Computed values

skippenite (Bi2TeSe2) (R-3m, no. 166); r²SCAN+rVV10 shifted to the HSE06 gap; refractive index at long wavelengths 4.43; electronic permittivity 19.6; refractive index at 589 nm 6.03; birefringence at long wavelengths 0.209; birefringence at 589 nm 0.695; onset of direct absorption at 1 per μm 1.36 eV
Sr2Ag(AsO4)2 (C2/m, no. 12); DFT-r2SCAN; field gradient Vzz (Ag) -4.79 ×10²¹ V/m²; field gradient's asymmetry (Ag) 0.92; field gradient Vzz (Sr) -6.20 ×10²¹ V/m²; field gradient's asymmetry (Sr) 0.97; quadrupole coupling size (Sr) 45.7 MHz; highest NQR line (Sr) 7.01 MHz
PtAuBi6 (R-3, no. 148); r²SCAN+rVV10; absorption of a small sphere in water (400 to 700 nm) 11 μm²/μm³; absorption of a small sphere in water (700 to 1350 nm) 2.5 μm²/μm³
ordered CaIrIn1.5Al0.5 (Cm, no. 8); DFT-r2SCAN; calculated band gap 0.0 eV
MgPaSbO6 (P-31c, no. 163); DFT-HSE06; calculated least direct gap 4.73 eV; calculated band gap with spin-orbit coupling 4.55 eV; calculated least direct gap with spin-orbit coupling 4.64 eV
La2PtAgZn (P2_1/m, no. 11); DFT-r2SCAN; colour CIELAB (L*) 78; colour CIELAB (a*) 0.00; colour CIELAB (b*) 12; colour CIELAB (C*) 12
RbCuMnSe2S (P2_1/m, no. 11); DFT-r2SCAN; site moments (Cu) -0.10 μB; site moments (Mn) 3.40 μB; site moments (S) -0.08 μB
Cd5PoS4 (I-4m2, no. 119); r²SCAN+rVV10; distance to the next valence band 1.10 eV
Li3Sr2NbN4 (Pnnm, no. 58); r²SCAN shifted to the HSE06 gap; refractive index at 589 nm (along a) 2.43; refractive index at 589 nm (along b) 2.36; refractive index at 589 nm (along c) 2.46
Ta2IrB2 (Immm, no. 71); DFT-r2SCAN; energy of formation -0.8 eV/atom
Cs3TlTe2O8 (P-3m1); r²SCAN shifted to the HSE06 gap; refractive index at 589 nm (across c) 1.83; refractive index at 589 nm (along c) 1.87
ZnAlF5·2H2O (Imma); r²SCAN + SOC; valence spin splitting 0.00 meV; valence spin splitting coefficient α 0.00 eV Å; conduction spin splitting 0.00 meV; conduction spin splitting coefficient α 0.00 eV Å